First-principles data

| Compound | Symmetry | System | Theory | Remark | Result |
|---|---|---|---|---|---|
| OsBr4 (osmium(IV) bromide) | Cmmm, #65 | Sb_Os, 1 in 6 | mBEEF | doubtful: the moment doesn't fit the electron count, so bands are partly filled on this k-mesh | net magnetic moment of the simulation cell (spin only) 2.334 Bohr magnetons; highest spin magnetic moment among all atomic sites 1.415 Bohr magnetons |
| intermetallic WPt2Ni2 | C2/m, #12 | - | r2SCAN | - | volume 13.4 Å³ per atom |